Compound & System & Method & Remark & Result \\
\hline
amorphous oxide with a metal composition of In:Ga:Zn = 5:1:6 & O atom (bonded to 3 In and 1 Zn; 3.96 Å from the defect) at an O vacancy holding two H (charge 0; as two H on metals; the missing O was bonded to 2 In and 1 Ga; nearest metals Ga at 1.8 Å, In at 2.1 Å, Zn at 3.0 Å, In at 3.2 Å and Zn at 3.4 Å) & HSE06 on r²SCAN geometries & such values missed their lab check; a learned potential made the glass; includes a lasting rearrangement of the glass & ¹⁷O NMR quadrupolar coupling parameter C_Q -3.23 MHz \\
amorphous In-Ga-Zn oxide (In:Ga:Zn = 4:2:3) & O atom (bonded to 1 Ga and 2 Zn; 3.79 Å from the defect) at interstitial H (charge -1; as a hydroxyl; nearest metals In at 2.3 Å, In at 2.5 Å, Zn at 2.5 Å, In at 2.6 Å and In at 2.8 Å) & DFT-r2SCAN & such values missed their lab check; a learned potential made the glass; metals trap two of the electrons, and in HSE06 such forms are almost never as stable as charge +1 & ¹⁷O NMR quadrupolar coupling parameter C_Q 5.17 MHz; EFG asymmetry parameter η 0.63 \\
amorphous In2O3 & O atom (bonded to 4 In; 2.45 Å from the defect) at interstitial H (charge -1; as H on metal; nearest metals In at 1.8 Å, In at 2.3 Å, In at 2.5 Å, In at 2.5 Å and In at 3.2 Å) & HSE06 on r²SCAN geometries & such values missed their lab check; a learned potential made the glass; usually not the lowest form at this charge & ¹⁷O NMR quadrupolar coupling parameter C_Q 2.06 MHz \\
amorphous oxide with a metal composition of In:Ga:Zn = 5:1:3 & O atom (bonded to 2 In and 1 Zn at 1.86 to 2.07 Å), quenched, defect-free, sample ID 4 & HSE06 on r²SCAN geometries & such values missed their lab check; a learned potential made the glass & ¹⁷O NMR quadrupolar coupling parameter C_Q 4.27 MHz \\
amorphous oxide with a metal composition of In:Ga:Zn = 2:2:1 & O atom (bonded to 1 In and 2 Ga at 1.82 to 2.30 Å), quenched, defect-free, sample ID 1 & r²SCAN with semicore states & such values missed their lab check; a learned potential made the glass & ¹⁷O NMR quadrupolar coupling parameter C_Q 5.07 MHz \\
amorphous InGaZnO4 of low density (5.53 g/cm³) & O atom (bonded to 2 In, 1 Ga and 1 Zn; 3.91 Å from the defect) at an O vacancy (charge 0; the missing O was bonded to 1 In, 1 Ga and 2 Zn; nearest metals In at 1.9 Å, Zn at 2.0 Å, Zn at 2.2 Å, Ga at 2.3 Å and Zn at 3.6 Å) & LAK on r²SCAN geometries & such values missed their lab check; a learned potential made the glass & ¹⁷O NMR quadrupolar coupling parameter C_Q -3.38 MHz \\
amorphous In-Zn-O with In:Zn = 1:3 & O atom (bonded to 1 In and 3 Zn; 3.61 Å from the defect) at an O vacancy holding two H (charge +2; as one H on metal and a hydroxyl; the missing O was bonded to 1 In and 3 Zn; nearest metals Zn at 1.9 Å, Zn at 1.9 Å, In at 2.4 Å, Zn at 2.5 Å and Zn at 3.0 Å) & HSE06 on r²SCAN geometries & such values missed their lab check; a learned potential made the glass & ¹⁷O NMR quadrupolar coupling parameter C_Q -1.85 MHz \\
amorphous In-Ga-O with In:Ga = 1:1 & O atom (bonded to 2 In and 1 Ga; 2.86 Å from the defect) at interstitial H (charge -1; as H on metal; nearest metals In at 1.7 Å, In at 2.0 Å, Ga at 3.2 Å, Ga at 3.5 Å and In at 3.5 Å) & LAK on r²SCAN geometries & such values missed their lab check; a learned potential made the glass; usually not the lowest form at this charge; includes a lasting rearrangement of the glass & ¹⁷O NMR quadrupolar coupling parameter C_Q 4.45 MHz \\
amorphous In-Ga-O with In:Ga = 2:1 & O atom (bonded to 3 In and 1 Ga; 3.32 Å from the defect) at an O vacancy holding one H (charge -1; as H on metal; the missing O was bonded to 2 In and 1 Ga; nearest metals In at 1.4 Å, In at 1.9 Å, Ga at 2.2 Å, In at 3.4 Å and In at 3.4 Å) & DFT-r2SCAN & such values missed their lab check; a learned potential made the glass; metals trap two of the electrons, and in HSE06 such forms are almost never as stable as charge +1 & ¹⁷O NMR quadrupolar coupling parameter C_Q -2.93 MHz; EFG asymmetry parameter η 0.23 \\
amorphous In-Ga oxide (In:Ga = 3:1) & O atom (bonded to 4 In; 3.58 Å from the defect) at interstitial H (charge -1; as a hydroxyl; nearest metals Ga at 2.4 Å, Ga at 2.5 Å, In at 2.7 Å, Ga at 2.8 Å and In at 3.0 Å) & DFT-r2SCAN & such values missed their lab check; a learned potential made the glass; it may ionize in a larger cell; metals trap two of the electrons, and in HSE06 such forms are almost never as stable as charge +1; includes a lasting rearrangement of the glass; the sign means little, as η is near 1 & ¹⁷O NMR quadrupolar coupling parameter C_Q -2.15 MHz; EFG asymmetry parameter η 0.90 \\
amorphous Ga-Zn-O with Ga:Zn = 1:5 & O atom (bonded to 4 Zn; 3.26 Å from the defect) at an O vacancy (charge +2; the missing O was bonded to 1 Ga and 3 Zn; nearest metals Zn at 2.3 Å, Zn at 2.4 Å, Ga at 2.7 Å, Zn at 2.7 Å and Zn at 3.2 Å) & DFT-r2SCAN & such values missed their lab check; a learned potential made the glass & ¹⁷O NMR quadrupolar coupling parameter C_Q -1.81 MHz; EFG asymmetry parameter η 0.66 \\
amorphous oxide with a metal composition of In:Ga:Zn = 3:2:1 & O atom (bonded to 1 In, 1 Ga and 1 Zn; 3.38 Å from the defect) at interstitial H (charge -1; as H on metal; nearest metals In at 1.9 Å, In at 2.0 Å, Ga at 2.8 Å, Ga at 3.0 Å and In at 3.5 Å) & LAK on r²SCAN geometries & such values missed their lab check; a learned potential made the glass; the structure isn't a minimum in HSE06; usually not the lowest form at this charge; the sign means little, as η is near 1 & ¹⁷O NMR quadrupolar coupling parameter C_Q -4.78 MHz \\
amorphous In-Zn oxide (In:Zn = 1:1) & O atom (bonded to 1 In and 3 Zn; 3.77 Å from the defect) at an O vacancy (charge +2; the missing O was bonded to 3 In and 1 Zn; nearest metals In at 2.1 Å, Zn at 2.5 Å, In at 2.6 Å, In at 2.6 Å and In at 3.5 Å) & HSE06 on r²SCAN geometries & such values missed their lab check; a learned potential made the glass; includes a lasting rearrangement of the glass & ¹⁷O NMR quadrupolar coupling parameter C_Q 5.56 MHz \\
amorphous In-Ga-Zn oxide (In:Ga:Zn = 10:1:1) & O atom (bonded to 3 In and 1 Zn; 3.20 Å from the defect) at interstitial H (charge -1; as a hydroxyl; nearest metals In at 2.6 Å, Zn at 2.6 Å, In at 2.7 Å, In at 2.8 Å and Zn at 2.9 Å) & DFT-r2SCAN & such values missed their lab check; a learned potential made the glass; it may ionize in a larger cell; metals trap two of the electrons, and in HSE06 such forms are almost never as stable as charge +1 & ¹⁷O NMR quadrupolar coupling parameter C_Q 3.24 MHz; EFG asymmetry parameter η 0.61 \\
amorphous oxide with a metal composition of In:Ga:Zn = 1:3:6 & O atom (bonded to 4 Zn; 3.06 Å from the defect) at an O vacancy (charge 0; the missing O was bonded to 1 Ga and 3 Zn; nearest metals Zn at 1.5 Å, Zn at 1.6 Å, Zn at 1.9 Å, Ga at 2.6 Å and Zn at 3.1 Å) & LAK on r²SCAN geometries & such values missed their lab check; a learned potential made the glass; includes a lasting rearrangement of the glass & ¹⁷O NMR quadrupolar coupling parameter C_Q -2.22 MHz \\
amorphous In-Zn-O with In:Zn = 2:1 & O atom (bonded to 2 In and 2 Zn at 2.03 to 2.10 Å), quenched, defect-free, sample ID 1 & HSE06 on r²SCAN geometries & such values missed their lab check; a learned potential made the glass & ¹⁷O NMR quadrupolar coupling parameter C_Q 2.88 MHz \\